Simulation summary

| Formula | Case | Functional | Remark | Isotropic C-13 hyperfine coupling of the atom with the most spin at charge state +1 [MHz] |
|---|---|---|---|---|
| C vacancy near the interface of SiO2 on 4H-SiC(11-20) | in 4H-SiC, d = 2.2 Å from interface 2, site CN = 4 (Si) | hybrid DFT (HSE06) | one site in one model; the defect moves or rebonds away from this site; this method missed its lab check | 69.2 |